solid Co2(C8H12O)(CO)6 (C8H12O has SMILES C#CC1(O)CCCCC1), molecular crystal, space group P-1, Z = 4 in the primitive cell
functional: rev-vdW-DF2
mean Co-C bond length: 1.856 Å
mean bridged Co-Co distance: 2.453 Å
shortest intermolecular O-H contact: 1.79 Å
shortest intermolecular C-H contact: 2.59 Å
shortest intermolecular O-O contact: 2.78 Å
shortest intermolecular Co-O contact: 3.83 Å